GaAs (F-43m), Ge on Ga's site at the As core of the Lomer edge dislocation, Burgers vector 1/2⟨110⟩, line along ⟨110⟩, glide plane (001), core structure: 5/7 ring, one defect per 16.0 Å of line
functional: r2SCAN
remark: the crystal between the cell's cores is strongly sheared
Ge nearest-neighbour distance at the dislocation core (q = +1): 2.38 angstrom
Löwdin atomic charge of Ge at the dislocation core (defect charge state +1): 0.27 e
separation between the most favourable binding site and the centre of the dislocation core in charge state +1: 5.6 angstrom
ΔV/V (Voronoi) of its most favorable site in the clean core (q = +1): -8.6 %